Task: estimate the r2SCAN result for TaPd4Cu (space group C2/m).
Answer: ε_2 at 0.5 eV excluding the intraband (Drude) term 35, ε_2 at 0.75 eV excluding the intraband (Drude) term 32, ε_2 at 1 eV excluding the intraband (Drude) term 31, ε_2 at 1.25 eV excluding the intraband (Drude) term 28, ε_2 at 1.5 eV excluding the intraband (Drude) term 29 and ε_2 at 2 eV excluding the intraband (Drude) term 29